cubic Nb3Zn [#221] by HSE06 → formation energy 0.04 eV per atom
tetragonal Nb2RuMo2 [#139] by PET-OMat-S (machine-learned potential) → formation energy -0.14 eV per atom